DFT results

RPBE ΔSCF on r2SCAN+rVV10 geometries run on bare Co(0001), surface Co atom (bonded to 9 Co, and to C and Al of the adsorbate; 0.1 Å above the adsorbate-free surface's top heavy atom) beside intact adsorbed AlMe2Cl, coverage 1.19 per nm² (remark: its lab check passed, but had no case like this; partly dissociated, with a bond stretched by over 18%; at best metastable, as a reacted form is lower; about the mean of a spin-split line) finished: core-level Co 2p3/2 binding-energy shift (relative to the substrate's own line) = -0.01 eV
RPBE ΔSCF on r2SCAN+rVV10 geometries run on bare CoSi2(111), ending in a Si-Co-Si trilayer, surface Co atom (bonded to 7 Si, and to Si of the adsorbate; 0.6 Å below the adsorbate-free surface's top heavy atom) beside reacted SiI4 (split into I2Si (on Co and Si) and 2 × I (on Co and Si)), coverage 0.91 per nm² (remark: its lab check passed, but had no case like this; other products may be lower) finished: core-level Co 2p3/2 binding-energy shift (relative to the substrate's own line) = 0.10 eV
r2SCAN ΔSCF on r2SCAN+rVV10 geometries run on hydroxylated (-111) face of monoclinic-phase HfO2 bearing 2.3 terminal and 2.3 bridging OH groups per square nanometer, Co atom (bonded to 5 C and Co; one of 2 alike) of intact adsorbed dicobalt hexacarbonyl tert-butylacetylene, coverage = 0.76/nm2 (remark: not checked against measurements; less sure, as electrons probably drifted into a level that the hole pulls down; less sure for a transition metal in a compound) finished: core-level Co 2p3/2 binding-energy shift (relative to Co bonded to 5 C and Co in gaseous CCTBA) = -0.27 eV, final-state (screening) part of the Co 2p3/2 shift (relative to Co bonded to 5 C and Co in gaseous CCTBA) = -0.97 eV
r2SCAN ΔSCF on r2SCAN+rVV10 geometries run on bare Ir(111), Co atom (in C11H10Co2O5; bonded to 4 C and Co, and to Ir of the surface) of the adsorbed product of the step CCTBA → CO* + C11H10Co2O5* (CCTBA dissociates at its Co-C bond), coverage 0.98 per nm² (remark: not checked against measurements; the product may have lower forms; less sure for a transition metal in a compound) finished: core-level Co 2p3/2 binding-energy shift (relative to Co bonded to 5 C and Co in gaseous CCTBA, after adding the adsorbate-free surface's work function) = -2.71 eV, initial-state part of the Co 2p3/2 shift (relative to Co bonded to 5 C and Co in gaseous CCTBA, after adding the adsorbate-free surface's work function) = -0.45 eV, final-state (screening) part of the Co 2p3/2 shift (relative to Co bonded to 5 C and Co in gaseous CCTBA, after adding the adsorbate-free surface's work function) = -2.26 eV
HSE06 ΔSCF on r2SCAN+rVV10 geometries run on bare monoclinic ZrO2(-111), Co atom (in C12H10Co2O6; bonded to 4 C and Co, and to O of the surface) of reacted dicobalt hexacarbonyl tert-butylacetylene (rearranged), coverage 0.75 per nm² (remark: not checked against measurements; other products may be lower; less sure for a transition metal in a compound) finished: core-level Co 2p3/2 binding-energy shift (relative to Co bonded to 5 C and Co in gaseous CCTBA) = -0.02 eV